Computed values

Ca23 O32 Rb1 Ta1 Zr3 (Fmm2, No. 42) was studied in r2SCAN0, where its magnetization M equals 0.0 μB/atom. A15 Nb<sub>3</sub>Pt (Pm-3n, No. 223) was studied in r2SCAN, where its magnetization M equals 0.0 μB/atom.